crystal; symmetry; case; experiment; theory; remark; E_f [eV atom⁻¹]
TiTaNbC3; P-3m1; P-3m1 order with 0% unlike pairs; -; PBE; doubtful: it includes the strain energy of another functional's geometry; -0.76
Ba2BiVO6; Pm; -; -; r2SCAN; doubtful: it includes the strain energy of another functional's geometry; -2.33
DyBi2O4Br; P4/mmm; -; -; rSCAN; doubtful: it includes the strain energy of another functional's geometry; -2.21
Ga2PSb; P-4m2; -; -; PBEsol; -; -0.19
LaScInN3; Imm2; -; -; PET-OMAD-S (machine-learned potential); doubtful: it relaxed to a cell whose proportions differ from the given one's by over 8%; -0.91
ZrTi3Si3Ge; Pm; -; -; PW91; doubtful: it includes the strain energy of another functional's geometry; -0.73
ZrHfO4; P21; -; -; SevenNet-l3i5 (machine-learned potential); -; -3.45
InGa3O6; Cm; -; -; PBEsol; -; -1.81
InAlN2; Pna21; -; -; PW91; doubtful: it includes the strain energy of another functional's geometry; -0.81
HfWN2; P-6m2; -; -; PBEsol; -; -1.00
Ti9Nb; P-6m2; -; -; SCAN; doubtful: it includes the strain energy of another functional's geometry; 0.03
AgInBi2; Immm; -; -; PET-OMAD-S (machine-learned potential); -; 0.07
CdHg4S5; R3m; -; -; r2SCAN; doubtful: it includes the strain energy of another functional's geometry; -0.34
NbO2; I41/amd; -; NbO2 (α, I41/a): formation enthalpy = -795.3 kJ/mol (298 K); SCAN; doubtful: it includes the strain energy of another functional's geometry; -2.62
IrFe2Ni; P3m1; -; -; PBE; -; 0.08
FeCoB2; P21/m; -; -; PET-OMat-S (machine-learned potential); -; -0.36
PbCaTi2O6; P4/mmm; -; -; SevenNet-0 (machine-learned potential); -; -2.72
PbZn2PBi; P4mm; -; -; PET-OMAD-S (machine-learned potential); -; 0.10
TeMo3O12; Pm; -; -; rev-vdW-DF2; -; -1.71
Hf2ZrSnSe8; R3m; -; -; SevenNet-l3i5 (machine-learned potential); -; -0.90
PtCoGeSi; Pmn21; -; -; PBEsol; -; -0.53
Hf2S3Te; P3m1; -; -; PET-MAD-S 1.6 (machine-learned potential); doubtful: it includes the strain energy of another functional's geometry; -1.38
Hf2CSi; Imm2; -; -; PBEsol; -; -0.37
Hf2GeSiO8; I-4m2; -; -; LAK; doubtful: it includes the strain energy of another functional's geometry; -3.21